{"compound": "SrPt2In2", "space_group": "P21/m", "method": "r²SCAN+SOC", "remark": "doubtful: it includes the strain energy of another functional's geometry", "formation energy [eV/atom]": -0.78}
{"compound": "PdFePt5", "space_group": "Cm", "method": "SevenNet-0 (machine-learned potential)", "formation energy [eV/atom]": -0.04}
{"compound": "Ca2PdAu3In2", "space_group": "P3m1", "system": "Sr incorporated on the Ca sublattice (Sr_Ca) (14-fold site), 1 in every 8 substituted", "method": "r²SCAN+SOC", "density of states within about 0.4 eV of the Fermi level [states/eV per atom]": 0.418}
{"compound": "Sc2TiPt9", "space_group": "P4/mmm", "system": "neutral missing Pt atom (V_Pt) (site 2 of 4), 24 atoms per supercell, pure elements as reference", "method": "r2SCAN", "formation energy [eV]": 1.82}
{"compound": "CuAgAl2Te4", "space_group": "I-4", "method": "BEEF-vdW", "calculated band gap [eV]": 1.01}
{"compound": "ZrRuFeSn", "space_group": "F-43m", "method": "vdW-DF-cx", "density of states within about 0.2 eV of the Fermi level [states/eV per atom]": 0.181, "mean Fermi velocity [10⁵ m/s]": 1.992}
{"compound": "HfAg4", "space_group": "I4/mmm", "method": "r2SCAN", "volume [Å³/atom]": 18.1}
{"compound": "Ag2RhCl6", "space_group": "R-3", "method": "OFR2", "density of states within about 0.4 eV of the Fermi level [states/eV per atom]": 0.907}
{"compound": "Co8Pd", "space_group": "I4/mmm", "system": "Ni substituting for Co (next to 10 Co and 2 Pd), 1 in 24", "method": "PBEsol+DMFT", "largest lasting moment of a d shell in the paramagnet [μB]": 0.914, "largest instantaneous moment of a d shell [μB]": 1.655}
{"compound": "Y3ScO6", "space_group": "Cmc21", "system": "neutral missing Sc atom (V_Sc), 40 atoms per supercell, pure elements as reference", "method": "TM", "remark": "doubtful: it includes the strain energy of another functional's geometry", "formation energy [eV]": 11.70}
{"compound": "Ni2Cu3In5", "space_group": "Cm", "method": "HSE06", "density of states within about 0.4 eV of the Fermi level [states/eV per atom]": 0.252}
{"compound": "LaY2Ni4Zn2", "space_group": "C2/m", "system": "Ti incorporated on the Y sublattice (Ti_Y), 1 in every 8 substituted", "method": "mBEEF", "density of states within about 0.4 eV of the Fermi level [states/eV per atom]": 0.693}
{"compound": "TaMo5W3", "space_group": "Imm2", "method": "EAM (force field)", "bulk modulus [GPa]": 280}
{"compound": "CsCl-type PdIn", "system": "Sc incorporated on the In sublattice (Sc_In), 1 in every 16 substituted", "method": "BEEF-vdW", "density of states within about 0.4 eV of the Fermi level [states/eV per atom]": 0.407}
{"compound": "BiN9", "space_group": "P-1", "system": "neutral missing N atom (V_N) (site 9 of 9), periodic cell with 40 atoms", "method": "rVV10", "net spin moment of the cell [μB]": 1, "largest spin moment on one atom [μB]": 0.136}
{"compound": "ScGa4Al3N8", "space_group": "Cm", "system": "neutral interstitial O atom (O_i), 32 atoms per supercell, pure elements as reference", "method": "LDA", "remark": "doubtful: it includes the strain energy of another functional's geometry", "formation energy [eV]": -0.26}
{"compound": "CaPdAuAg", "space_group": "I-4m2", "system": "(100) slab, film 8.3 angstroms in thickness", "method": "HSE06", "calculated band gap [eV]": 0.00}
{"compound": "LaBiO3", "space_group": "R-3", "method": "HSE03", "calculated band gap [eV]": 3.78}
{"compound": "MgNi4Ag4", "space_group": "I4/mmm", "method": "r2SCAN", "volume [Å³/atom]": 14.2}
{"compound": "Fe2Co3Pd", "space_group": "P3m1", "system": "Ni substituting for Co (site 3 of 3), 8.33% Ni", "method": "PBEsol+DMFT", "largest lasting moment of a d shell in the paramagnet [μB]": 2.154, "largest instantaneous moment of a d shell [μB]": 2.568}
{"compound": "La2Pd3AuP4", "space_group": "P-4m2", "system": "neutral P antisite on the Pd site (P_Pd) (4-fold site), periodic cell with 40 atoms", "method": "vdW-DF2", "density of states within about 0.4 eV of the Fermi level [states/eV per atom]": 0.384}
{"compound": "ZrNbAlC", "space_group": "P-6m2", "system": "(11-20) slab, film 7.9 angstroms in thickness", "method": "LDA", "density of states within about 0.2 eV of the Fermi level [states/eV per atom]": 0.576}
{"compound": "La2Rh2Pd", "space_group": "P4/mbm", "system": "(101) slab, film 12.0 angstroms in thickness", "method": "r2SCAN", "work function [eV]": 2.69}
{"compound": "Ta5Nb2C7", "space_group": "R-3m", "system": "Cl substituting for C (site 3 of 4), 14.3% Cl", "method": "r²SCAN+SOC", "density of states within about 0.4 eV of the Fermi level [states/eV per atom]": 0.302}